First-principles data

Formula; Symmetry; Case; Theory; Remark; CBM effective mass [m_0]
InGa2AlO6; Cm; -; RPBE; -; 0.26
Sn2GeSiO8; I-4; -; GGA-PBE; -; 0.20
Sc2Se2Te; -; sheet, in-plane εxx = εyy = +1.2%; GGA-PBEsol; -; 0.71
Mg4ZrTiO8; C2/m; -; WC; doubtful; 1.67